DFT results

4H-SiC (space group P6<sub>3</sub>mc, no. 186), hydrogen interstitial neighboring a vanadium-on-silicon substitution, 4H polytype, charge 0, Cs symmetry, local vibrational mode: the 2nd highest of 3, a bend or wag of H across its bond to C; r2SCAN; mode kinetic energy fraction on the defect H 0.89; fraction of the mode's kinetic energy on a C atom 1.11 Å from the defect's H atom 0.09; polar angle θ of the displacement relative to c (defect H) 65 degrees
monoclinic HfO<sub>2</sub> (space group P2<sub>1</sub>/c, no. 14), (N<sub>i</sub> + Ti<sub>Hf</sub>) complex, charge +3, C1 symmetry, local vibrational mode: the 2nd highest of 2; r2SCAN (remark: the structure may be metastable in r2SCAN; may lie within the host's longitudinal optical band); mode kinetic energy fraction on the defect N 0.47; mode kinetic energy fraction on O at 1.40 Å from the defect's N 0.20; mode kinetic energy fraction on O at 1.44 Å from the defect's N 0.05; mode kinetic energy fraction on O at 1.43 Å from the defect's N 0.02
Si-I, (N<sub>i</sub> + Te<sub>Si</sub>) complex, charge +1, Cs symmetry, local vibrational mode: the 2nd highest of 3; r2SCAN; mode kinetic energy fraction on the defect N 0.64; fraction of the mode's kinetic energy on a Si atom 1.74 Å from the defect's N atom 0.25; fraction of the mode's kinetic energy on a Si atom 1.76 Å from the defect's N atom 0.06; fraction of the mode's kinetic energy on a Si atom 1.71 Å from the defect's N atom 0.04; vibration angle of the defect's N atom from a ⟨111⟩ direction 27 degrees
α-quartz SiO2 (space group P3221), Ga on Si's site next to N on O's site, charge -1, C1 symmetry, local vibrational mode: the only one, mainly a stretch of Si-N, in a phonon gap; r2SCAN; mode kinetic energy fraction on the defect N 0.66; fraction of the mode's kinetic energy on a Si atom 1.69 Å from the defect's N atom 0.26; polar angle θ of the displacement relative to c (defect N) 65 degrees
beta-Si<sub>3</sub>N<sub>4</sub> (space group P6<sub>3</sub>/m, no. 176), (H<sub>i</sub> + Mg<sub>Si</sub>) complex, charge 0, Cs symmetry, local vibrational mode: the 2nd highest of 3 found about its light atoms, a bend or wag of H across its bond to N; r2SCAN (remark: may lie within the host's longitudinal optical band); mode kinetic energy fraction on the defect H 0.67; mode kinetic energy fraction on N at 1.03 Å from the defect's H 0.17; polar angle θ of the displacement relative to c (defect H) 1 degrees
wurtzite GaN, (N<sub>i</sub> + N<sub>i</sub>) complex, charge +2, Cs symmetry, local vibrational mode: the 5th highest of 8 found about its light atoms, in a phonon gap; r2SCAN (remark: the defect has a further local mode, which wasn't calculated); normalised kinetic energy distribution (KED) weight in the mode for a neighbouring N atom 1.34 Å away from the defect's N 0.27; normalised kinetic energy distribution (KED) weight in the mode for a neighbouring N atom 1.36 Å away from the defect's N 0.26; fraction of the mode's kinetic energy on a Ga atom 1.90 Å from the defect's N atom 0.09; mode kinetic energy fraction on one of the two defect N atoms 0.07; squared amplitude of the normalized mass-weighted eigenvector on a N atom close to the defect 0.07; E<sub>kin</sub>(atom)/E<sub>kin</sub>(mode) for the other of the two N atoms in the defect 0.07